Simulation summary

Calculations on a C atom (in C5H7CuO2; bonded to H and 2 C, and to Ru of the surface) of the adsorbed product of the step Cu(acac)2 → Cu(acac)* + acac* on adsorbate-free Ru(0001) (θ = 0.99 nm⁻²) with RPBE ΔSCF on r2SCAN+rVV10 geometries (remark: not checked against measurements; the product may have lower forms) yield a C 1s binding energy shift relative to C bonded to 4 H in gas-phase CH4, with the work function of the adsorbate-free surface added of -1.92 eV. Calculations on a C atom (in C2F3O2; bonded to 2 O and C) of reacted CF3COOH (split into C2F3O2 (on Hf) and H (on O)) on amorphous HfO2 with 6.7 OH per nm² (coverage 0.84 per nm²) with PBEsol ΔSCF on r2SCAN+rVV10 geometries (remark: not checked against measurements; one small patch, and a learned potential made the glass; other products may be lower; less sure, as electrons probably drifted into a level that the hole pulls down) yield a chemical shift ΔE_b of the carbon 1s binding energy relative to carbon bonded to 2 oxygen atoms and to carbon in CF3COOH vapour of -2.90 eV. With HSE06 ΔSCF on r2SCAN+rVV10 geometries, we obtain for a C atom (in C2H4O; bonded to 3 H and C) of reacted MeCHO (inserted into a surface Si-O bond) on amorphous SiO2 with 4.1 F per nm² (coverage 0.69 per nm²) (remark: not checked against measurements; one small patch, and a learned potential made the glass; the surface is metastable, as it has a lower form; other products may be lower) a core-level C 1s binding-energy shift (relative to C bonded to 3 H and C in gaseous MeCHO) of -0.85 eV. With r2SCAN ΔSCF on r2SCAN+rVV10 geometries, we obtain for a C atom (bonded to 3 H and Al; one of 2 alike) of intact adsorbed AlMe2(OiPr) on Si(100)-(2×1), with one OH and one H on each dimer, and every OH on the same side of the row (coverage 0.85 per nm²) (remark: not checked against measurements) a C 1s CLS (reference: C bonded to 3 H and Al in AlMe2(OiPr) gas) of -2.38 eV, an initial-state part of the C 1s shift (relative to C bonded to 3 H and Al in gaseous AlMe2(OiPr)) of -0.78 eV and a final-state (screening) part of the C 1s shift (relative to C bonded to 3 H and Al in gaseous AlMe2(OiPr)) of -1.60 eV. Calculations on a C atom (in C5MoO5; bonded to O and Mo; one of 3 alike) of the adsorbed product of the step Mo(CO)6 → Mo(CO)5* + CO* on bare W(110) (coverage 0.88 per nm²) with RPBE ΔSCF on r2SCAN+rVV10 geometries (remark: not checked against measurements; the product may have lower forms) yield a chemical shift ΔE_b of the C 1s photoelectron line after adding the work function of the surface without adsorbates, taking C attached to O and Mo in gas-phase Mo hexacarbonyl as zero of -2.68 eV. Calculations on a C atom (bonded to H, 2 C and Zr; one of 5 alike) of intact adsorbed ZrCp(NMe2)3 on amorphous Si3N4 (NH2: 4.3 nm⁻², NH: 4.3 nm⁻²) (θ = 0.86 nm⁻²) with r2SCAN ΔSCF on r2SCAN+rVV10 geometries (remark: not checked against measurements; one small patch, and a learned potential made the glass; the surface is metastable, as it has a lower form; partly dissociated, with a bond stretched by over 18%; a bond of the surface opens) yield a core-level C 1s binding-energy shift (relative to C bonded to H, 2 C and Zr in gaseous ZrCp(NMe2)3) of -0.31 eV, an initial-state part of the C 1s shift (relative to C bonded to H, 2 C and Zr in gaseous ZrCp(NMe2)3) of 0.51 eV and a final-state (screening) part of the C 1s shift (relative to C bonded to H, 2 C and Zr in gaseous ZrCp(NMe2)3) of -0.82 eV. Calculations on a C atom (bonded to 2 F and C, and to O of the surface) of intact adsorbed hexafluorobutadiene on clean α-Al2O3(0001) (θ = 0.73 nm⁻²) with r2SCAN ΔSCF on r2SCAN+rVV10 geometries (remark: not checked against measurements) yield a chemical shift ΔE_b of the carbon 1s binding energy relative to carbon bonded to 2 fluorine atoms and to carbon in C4F6 vapour of 0.62 eV, an initial-state contribution to the C 1s core-level shift relative to C bonded to 2 F and C in gas-phase C4F6 of 1.21 eV and a final-state contribution to the C 1s core-level shift relative to C bonded to 2 F and C in gas-phase C4F6 of -0.59 eV. Calculations on a C atom (bonded to H, 2 C and Hf; one of 10 alike) of intact adsorbed HfCp2Me2 on Mo(110) surface with a 1/2 ML (2×1) oxygen overlayer in threefold sites (θ = 0.89 nm⁻²) with RPBE ΔSCF on r2SCAN+rVV10 geometries (remark: not checked against measurements; at best metastable, as a reacted form is lower; the hole is probably overscreened in this small cell; a charge-transfer final state, so the main line may lie higher) yield a core-level C 1s binding-energy shift (relative to C bonded to H, 2 C and Hf in gaseous HfCp2Me2, after adding the adsorbate-free surface's work function) of 0.18 eV. Calculations on a C atom (bonded to N and 2 C; C-N 1.35 Å, C-C 1.39 to 1.41 Å) of intact adsorbed benzotriazole on Ir(111) with one fcc-bound O atom per four top-layer Ir atoms (2×2 periodicity) (θ = 0.98 nm⁻²) with PBEsol ΔSCF on r2SCAN+rVV10 geometries (remark: not checked against measurements) yield a core-level C 1s binding-energy shift (relative to C bonded to N and 2 C in gaseous benzotriazole, 1.36, 1.39 and 1.41 Å from its heavy neighbours, after adding the adsorbate-free surface's work function) of -0.30 eV. Calculations on a C atom (in C3H9Si; bonded to 3 H and Si, and to Ti of the surface) of reacted SiMe3Cl (split into C3H9Si (on Si and Ti) and Cl (on Ti)) on clean C54 TiSi2(001) surface (θ = 0.64 nm⁻²) with RPBE ΔSCF on r2SCAN+rVV10 geometries (remark: not checked against measurements; the thin slab distorts; the surface is metastable, as it has a lower form; other products may be lower) yield a work-function-corrected C 1s BE shift (adsorbate-free surface Φ added) relative to C bonded to 3 H and Si in gas-phase TMSCl of -1.90 eV. With HSE06 ΔSCF on r2SCAN+rVV10 geometries, we obtain for a C atom (in C9H24HfN3; bonded to 2 H, N and C; one of 3 alike) of the adsorbed product of the step Hf(NEtMe)4 → Hf(NEtMe)3* + NEtMe* on bare Ge(100), with buckled dimers (p(2×2)) (coverage 0.78 per nm²) (remark: not checked against measurements; the product may have lower forms) a C 1s chemical shift referenced to the carbon atom bonded to 2 H, N and C in the free tetrakis(ethylmethylamido)hafnium molecule of -0.08 eV. With PBEsol ΔSCF on r2SCAN+rVV10 geometries, we obtain for a C atom (in C2H6Al; bonded to 3 H and Al) of reacted AlMe2Cl (split into C2H6Al (on Al and F) and Cl (on Al)) on AlN(0001) surface with three F atoms per four surface Al atoms (θ = 1.00 nm⁻²) (remark: not checked against measurements; the slab has an unscreened polarization field; other products may be lower) a ΔBE(C 1s) vs. C bonded to 3 H and Al in AlMe2Cl(g) of -0.19 eV.